Computed values

According to DFT (PBEsol), Zn2HfSiO6 (R3) has an elastic constant C13 of 143.1 GPa, an elastic constant C33 of 282.2 GPa, an elastic constant C44 of 107.2 GPa, a ν_VRH of 0.293, a polycrystalline longitudinal elastic wave velocity vl of 7.069 km s⁻¹ and a shear sound speed (polycrystalline) of 3.824 km s⁻¹. At the DFT-LDA level, Ga2AlP2As (I-4m2) (remark: doubtful) shows an effective mass of electrons of 0.35 m_e. According to r2SCAN+rVV10, SnZnS2 (R3m) has a mh* (harmonic average over directions) of 0.582 m_e. According to GW (G₀W₀@HSE06), NaGeP (P3m1) has a calculated band-gap energy of 1.6 eV. According to HSE06 hybrid DFT, TiTa2SiC4 (P3m1) has a heat of formation of -0.1 eV per atom. At the DFT-LDA level, Pb5SeTe4 (C2/m) (+2% biaxial strain in the (010) plane) shows a strain energy Es of 7.504 meV atom⁻¹ and a mean in-plane normal stress in the tension-positive convention of 1.831 GPa. At the r2SCAN meta-GGA level, BaCdCO3F2 (P6_3/m) shows a V/N of 13 Å3/atom. At the r2SCAN meta-GGA level, PtNi2Ge3 (P4/mmm) shows a volumetric mass density of 10.71 g/cc, a mean nearest-neighbour (NN) spacing of 2.582 Å, an a of 2.990 Å, a lattice parameter c of 9.199 Å and an average distance from the Ge site to the atoms in its nearest-neighbour shell of 2.755 Å. At the HSE06 hybrid DFT level, Na2HfTeO6 (R-3) shows a heat of formation of -2.1 eV per atom. At the PET-OMat-S (machine-learned potential) level, TiVInC (P63mc) shows an elastic constant C44 of 89.76 GPa, a ν_VRH of 0.219, a polycrystalline longitudinal elastic wave velocity vl of 6.172 km s⁻¹, a shear sound speed (polycrystalline) of 3.702 km s⁻¹ and a Debye temperature from elastic constants of 502.5 K. At the DFT (PBEsol) level, Lu4Pd3PtP4 (Fmm2) shows a V/N of 18 Å3/atom. According to r2SCAN meta-GGA, Au5In (P-6m2) has a ρ0 × λ (∥ c) of 10.62 10⁻¹⁶ Ω m². At the MACE-MPA-0 (machine-learned potential) level, PtNiCu6 (P4/mmm) shows a heat of formation of -0.1 eV per atom. At the SCAN level, Zr2CuAl (Pmmm) shows a heat of formation of -0.3 eV per atom. At the HSE06 hybrid DFT level, ZrTi2Ni3Si3 (P3m1) (biaxial ε∥ = -1.5%, (0001) plane) shows a calculated minimum direct band gap of 1.391 eV. At the PET-OMat-S (machine-learned potential) level, BaZnCd3 (I4mm) shows a frequency of the lowest Γ-point optical mode (negative values denote imaginary frequencies) of 51.95 cm⁻¹. According to PET-OMat-S (machine-learned potential), Sc2SbBi (P6_3/mmc) (under an applied pressure of 1 GPa) has a frequency of the lowest Γ-point optical mode (negative values denote imaginary frequencies) of 54.14 cm⁻¹. At the MS-B86bl level, Co3Si (P6_3/mmc) shows a near-Fermi-level density of states (DOS, window half-width ≈ 0.2 eV) of 0.805 states/eV per atom. At the AM05 level, Ca8SnGeP2 (I4/mmm) (at 3 GPa) shows a near-Fermi-level density of states (DOS, window half-width ≈ 0.4 eV) of 0.374 states/eV per atom. According to HSE06+BSE, CaO (P6_3/mmc) has a BSE refractive index at 589 nm of 1.921. Measurements on CaO (Fm-3m) find a refractive index of 1.837 (single crystal, at 589 nm, 298 K). According to MACE-MPA-0 (machine-learned potential), Pb2WO5 (C2/c) has an isotropic shear modulus μ (Hill approximation) of 27.13 GPa, a Young's modulus (Voigt–Reuss–Hill average) of 72.65 GPa, a highest zone-center phonon frequency of the computed cell of 862.8 cm⁻¹, a ν_VRH of 0.339, a polycrystalline longitudinal elastic wave velocity vl of 3.558 km s⁻¹ and a shear sound speed (polycrystalline) of 1.756 km s⁻¹. According to optB88-vdW, MnCo (Pmmn) (at the lattice parameters of MnIr) has a net magnetic moment μ of 0.3 μ_B/atom. At the HSE06 hybrid DFT level, Sn2ZnSSe2 (P3m1) shows a calculated band-gap energy of 0.6 eV. According to HISS, CuAl4 (R-3m) (remark: without LO-TO splitting) has a highest phonon wavenumber at q = 0 (without LO–TO splitting) of 328 cm⁻¹.